First-principles data

Os on Hf's site in monoclinic HfO2 (P21/c) (charge +1, spin 3/2, about C1 symmetry, nucleus: O with 1 Os at 1.89 Å and 2 Hf at 2.11 to 2.20 Å, 1.89 Å from the atom with the most spin) was studied in PBEsol on HSE06 geometries, where its isotropic hyperfine interaction with the oxygen-17 nucleus equals -2.76 MHz, its ¹⁷O dipolar hyperfine coupling T (A∥ = a_iso + 2T) equals 5.41 MHz, its eQV_zz/h at the ¹⁷O nucleus equals -3.79 MHz and its Voronoi atomic spin population ρ equals 0.213 electrons. Within DD-PBE0 on HSE06 geometries, the Ta–Si complex (Ta(Zr)–Si(Zr)) in monoclinic zirconium(IV) oxide (P2₁/c) (charge 0, spin 1/2, about C1 symmetry, nucleus: O with 1 Si at 1.69 Å and 2 Zr at 2.13 to 2.18 Å, 1.69 Å from the atom with the most spin) (remark: this charge is never the stable one) is found to have an isotropic hyperfine interaction with the oxygen-17 nucleus of -35.3 MHz, a ¹⁷O dipolar hyperfine coupling T (A∥ = a_iso + 2T) of -8.53 MHz, an eQV_zz/h at the ¹⁷O nucleus of 2.37 MHz and a Voronoi atomic spin population ρ of 0.051 electrons. Within r2SCAN on HSE06 geometries, the Ca–C complex (Ca(Al)–C(Al)) in alpha-aluminum(III) oxide (R3̄c) (charge -3, spin 1/2, about C1 symmetry, nucleus: O with 4 Al at 1.85 to 1.99 Å, 2.39 Å from the atom with the most spin) (remark: in a test radical the isotropic part was over 25% off the all-electron value) is found to have an isotropic hyperfine interaction with the oxygen-17 nucleus of -22.7 MHz and a ¹⁷O dipolar hyperfine coupling T (A∥ = a_iso + 2T) of -5.42 MHz.